| crystal | space group | system | functional | remark | result |
|---|---|---|---|---|---|
| monoclinic Sn5Se7(101) | #12 | - | r²SCAN | - | workfunction 4.97 eV |
| cubic VMg6O8 | #225 | - | r²SCAN | - | V/N 9.9 Å3/atom |
| orthorhombic SnSrO2 | #59 | - | r²SCAN+rVV10 | - | formation energy from the elements -2.19 eV/atom |
| ZnGa2TeS3 | P2/m | - | HSE06 | - | theoretical E_gap 1.32 eV |
| cubic IrSc2 | #227 | - | r²SCAN | - | V/N 19.2 Å3/atom |
| monoclinic SnMn2CaO6 | #4 | temperature: 300 | Boltzmann equation in r²SCAN+U | without scattering by spins | r2SCAN+U direction-averaged lattice thermal conductivity κL at 300 K 4.09 W/(m K); lowest directional κL at 300 K (r2SCAN+U, phonon BTE) 3.94 W/(m K); lattice thermal conductivity anisotropy κ_max/κ_min at 300 K (r2SCAN+U, BTE) 1.08 |
| orthorhombic ZrIr2Si(101) | #62 | - | r²SCAN | - | surface formation energy 2.19 J m-2 |
| tetragonal In4ScLa3 | #123 | - | r²SCAN | - | V/N 28.6 Å3/atom |
| orthorhombic BaSeF | #64 | - | r²SCAN | - | G 20 GPa; Young's modulus (Y) 52 GPa |
| monoclinic Sn2Be2As3P | #5 | - | r²SCAN | - | theoretical E_gap 0.99 eV |
| trigonal Ir2CaO6(10-11) | #162 | - | r²SCAN | - | surface formation energy 1.06 J m-2 |
| orthorhombic Sn2MgO3 | #63 | - | r²SCAN+rVV10 | - | V/N 15.9 Å3/atom |
| rhombohedral Na2N2F | #166 | - | r²SCAN+rVV10 | - | D_calc 2.45 g/cc; E_hull (compound itself excluded from the hull) 23 meV per atom; cohesive energy per atom 3.84 eV/atom; N(EF) 0.32 per eV per atom |
| BaSc2F8 | C2/m | (13-1) surface | r²SCAN | - | surface formation energy 0.52 J m-2 |
| Hf3Ir | I-42m | - | G0W0 from r²SCAN | - | τe at 2 eV (G₀W₀) 4.8 fs; G0W0 electron inelastic mean free path at 2 eV 0.7 nm; G0W0 electron inelastic mean free path at 5 eV 0.2 nm; τh at 2 eV (G₀W₀) 2.7 fs; inelastic mean free path (IMFP) of 2 eV holes from G₀W₀ 0.7 nm |
| Mg5Te4S | I-4m2 | - | HSEsol | - | static dielectric constant 7.3 |
| AlGeSe | R-3m | - | r²SCAN+rVV10 | - | compression modulus 38 GPa |
| orthorhombic AlHf2Si | #38 | - | r²SCAN | - | G 79 GPa; Young's modulus (Y) 200 GPa |
| monoclinic Sc3Er2S6 | #12 | - | linear response in r²SCAN | - | λe-ph 0.39 |
| orthorhombic Pd4Th | #74 | gap: HSE06 | r²SCAN, with independent particles | - | absorber thickness for OD = 3 at λ = 193 nm 44 nm; n (film, λ = 193 nm) 1.27; k (film, λ = 193 nm) 2.47 |
| monoclinic CuSi2P3 | #9 | - | a model fitted to full electron-phonon transport (PBEsol, on bands fitted to HSE06's) | not converged | optimized power factor S²σ for electron doping (directional mean, model calibrated on full matrix elements) 25 μW/(cm K²) |
| orthorhombic RhNi3Y4 | #25 | - | r²SCAN | - | D_calc 6.45 g/cc; E_hull (compound itself excluded from the hull) 9 meV per atom; cohesive energy per atom 4.97 eV/atom; N(EF) 0.70 per eV per atom |
| cubic antiperovskite Ca3SbN | - | - | strained cells' stresses (r²SCAN+rVV10) | - | longitudinal modulus used as AMSET input 139 GPa |
| cubic AgCs2SbBr6 | - | - | r²SCAN+rVV10 | - | G 12 GPa; Young's modulus (Y) 31 GPa |